* Ba2SrReO6 (No. 12): HSE06 density of states N(E) averaged over approximately E_F ± 0.2 eV 0.443 states/eV per atom
* LaCoNiP2 (No. 119): PBEsol density of states N(E) averaged over approximately E_F ± 0.2 eV 0.881 states/eV per atom, near-E_F spin polarization -28.23 %, Hill shear modulus 45.85 GPa, E_Hill 121.5 GPa, C11 240.3 GPa, C12 61.48 GPa
* Co4Pt3 (No. 139), (100) face, 5.3 Å film: PBEsol density of states N(E) averaged over approximately E_F ± 0.2 eV 1.170 states/eV per atom, near-E_F spin polarization -50.07 %, largest local spin magnetic moment μ_spin 1.934 Bohr magnetons
* Zr3NbBi, slab cut parallel to the (001) plane, about 11 Å thick (on the ordered crystal's own axes), with Sn for the outermost Bi: r2SCAN density of states N(E) averaged over approximately E_F ± 0.2 eV 1.196 states/eV per atom
* Ti6RuFe, slab cut parallel to the (100) plane, about 11 Å thick ({110} on the underlying tetragonal axes): HSE06 density of states N(E) averaged over approximately E_F ± 0.2 eV 0.756 states/eV per atom
* PtTa2S6 (No. 12), 2D form, 2 layers: SCAN+rVV10 density of states N(E) averaged over approximately E_F ± 0.2 eV 0.114 states/eV per atom
* ZrAgAl (Cmcm): PBEsol density of states N(E) averaged over approximately E_F ± 0.2 eV 0.441 states/eV per atom, Hill shear modulus 51.38 GPa, E_Hill 134.3 GPa, VRH Poisson's ratio 0.307, longitudinal wave speed c_L in a polycrystal 5.144 km/s, speed of sound (shear waves, polycrystal) 2.716 km/s
* YGeBi (Cmcm), (001) surface, 8.3 Å film: HSE06 density of states N(E) averaged over approximately E_F ± 0.2 eV 0.317 states/eV per atom
* Ta2Mo2C3 (C2/m), (001) surface, 15.6 Å film: PBEsol density of states N(E) averaged over approximately E_F ± 0.2 eV 0.430 states/eV per atom
* RuCo2PtAl4 (No. 166), (11-20) face, 10.3 Å film: r2SCAN (remark: doubtful) density of states N(E) averaged over approximately E_F ± 0.2 eV 0.476 states/eV per atom
* Mn2Rh3Ge, slab cut parallel to the (010) plane, about 13 Å thick (on the ordered crystal's own axes), with Fe for the outermost Mn: HSEsol density of states N(E) averaged over approximately E_F ± 0.2 eV 0.203 states/eV per atom, near-E_F spin polarization 26.43 %, largest local spin magnetic moment μ_spin 4.172 Bohr magnetons
* Mg2Ag3In (No. 164), (10-10) face, 12.2 Å film: r2SCAN density of states N(E) averaged over approximately E_F ± 0.2 eV 0.282 states/eV per atom